reaction Si(CH3)2(CHCH2)* → Si(CH3)2* + CH2CH* on Al/Cu-terminated θ-CuAl2(101) | optB88-vdW//rev-vdW-DF2 (remark: the same calculation in rev-vdW-DF2 missed its lab check) | activation energy from the adsorbed reactant: 0.53 eV
amorphous Ga-Zn-O with Ga:Zn = 5:1, O atom (bonded to 2 Ga and 1 Zn at 1.81 to 2.07 Å), defect-free, quenched sample 8 | LAK on r2SCAN geometries (remark: such values missed their lab check; a learned potential made the glass) | C_Q(¹⁷O): 4.33 MHz
InGaZnO4 (space group P2/m), Li on Zn's site next to N on O's site, with its cations ordered, on the O site with 2 Ga + 2 Zn neighbours at a mean 1.99 Å, net spin 1 μB at charge +3 and 2 μB at charge +2, in a metastable form at charge +2 | HISS (remark: one charge is never the lowest (negative U); such barriers missed their lab check, and real ones can be far lower) | classical hole-capture energy barrier from the crossing of the configuration-coordinate curves, initial charge +2: 0.42 eV
amorphous In-Zn-O with In:Zn = 2:1, O atom (bonded to 4 Zn at 1.91 to 2.01 Å), defect-free, quenched sample 8 | r2SCAN with semicore states (remark: such values missed their lab check; a learned potential made the glass) | C_Q(¹⁷O): 2.37 MHz
amorphous In-Zn oxide (In:Zn = 5:1), O atom (neighbours In at 2.14 Å (which has 5 O), In at 2.18 Å (6 O), In at 2.18 Å (6 O), In at 2.37 Å (6 O); 3.35 Å from the defect) at an O vacancy (charge +2; the missing O was bonded to 2 In and 1 Zn; nearest metals Zn at 2.1 Å, In at 2.5 Å, In at 2.5 Å, Zn at 2.6 Å and In at 3.4 Å), 1 eV broadening, energy scale calibrated to ZnO's measured peak | LAK with a full core hole on r2SCAN geometries (remark: not checked against measurements; a learned potential made the glass) | X-ray absorption cross-section σ at O K-edge peak 1 of 3: 0.96 Mb | cross section at the 2nd of 3 maxima in the O K-edge NEXAFS: 0.72 Mb | O K-edge absorption cross section at the 3rd of 3 peaks: 0.35 Mb
bare β-Ga2O3(010), etch step PF3(g) → F (on 2 Ga) + PF2 (on 1 Ga and 1 O), with the surface's Ga-O parted (PF3 breaking its P-F bond), 1.37 nm² cell | r2SCAN+rVV10 (remark: the saddle covers only a later part of the step; the surface is metastable, as it has a lower form; so low a frequency is only rough) | lower bound on the imaginary frequency of the transition state: 141 cm⁻¹
Ruddlesden-Popper Sr5Ti4O13 with 2 K for Sr and 2 Ta for Ti in 2 formula units, lowest arrangement found, stress-free, space group C2 | r2SCAN+rVV10 (remark: not checked against measurements) | mean strontium–ligand distance: 2.727 Å | shortest Sr bond length: 2.554 Å | effective co-ordination number of strontium: 10.7 | Δr_max(Sr) from the ideal site: 0.12 Å | mean potassium–ligand distance: 2.751 Å | shortest K bond length: 2.549 Å
pristine (10-10) facet of hexagonal wurtzite ZnO, etch step *OH + *OH → *O + H2O(g) (H2O forming from OH and a neighbouring OH; once the site has reacted with 2 HF), 1.34 nm² cell | r2SCAN+rVV10 (remark: charges from the smooth valence density) | Bader charge of the reacting H atom at the transition state: 0.62 e
rhombohedral Bi2Se3, substitutional lithium impurity at the bismuth site | DD-RSH-CAM (remark: this method missed its lab check) | highest stable defect charge state: 0.00 e | minimum stable charge q_min: -2 e
H interstitial in amorphous In-Si-O (In:Si = 5:1) | HISS (remark: a learned potential made the glass; not checked against measurements; only 6 of 18 sites gave a value; in r2SCAN it would probably ionise first at some sites; a larger cell would probably lower r2SCAN's barrier at some sites) | std. dev. over sites of the lowest single-hop barrier, H from metal to hydroxyl, charge -1: 0.48 eV
dissociation of adsorbed MoBr4 into adsorbed MoBr3 and Br on H-precovered Mo(110) (10.7 H atoms per nm²), 1.12 nm² cell | harmonic transition-state theory on RPBE//rev-vdW-DF2 (remark: any barrier to entering the layer is left out; may be too fast, as any rise to the separated fragments isn't counted) | decadic logarithm of the reactive sticking coefficient at 300 °C in the absence of blocking by the layer: 0.0
ZrSi2 by thermal ALD from Zr(N(CH3)2)4 (first pulse) and Si3H8 (second pulse) on the Si-terminated ZrSi2(021) surface (axes c < a < b), doses: 10 Pa for 2 s then 100 Pa for 10 s, with 5 s purges | a mean-field microkinetic model on r2SCAN+rVV10//rev-vdW-DF2 (worse than guessing on published processes) (remark: this model missed its lab check; growth from the precursor alone may be false; the model has no sink for the precursor's carbon, so any that stays limits growth; self-limited growth, with solid SiC favoured) | net growth per cycle of silicon at a deposition temperature of 200 °C: 0.44 atoms/nm² | net growth per cycle of zirconium at a deposition temperature of 200 °C: 0.22 atoms/nm²